Computed values

Compound	Space group	Case	Method	Remark	Result
Se1 Te3 Zn4	R3m, #160	-	r2SCAN meta-GGA	-	hole eff. mass (directional harmonic avg.) 0.246 mₑ; median photon energy hν for optical transitions 5.082 eV
Bi1 K2 S2 Sb1 Te2	Pm, #6	1 + 1 superlattice	DFT (PBEsol)	doubtful	hole eff. mass (directional harmonic avg.) 0.925 mₑ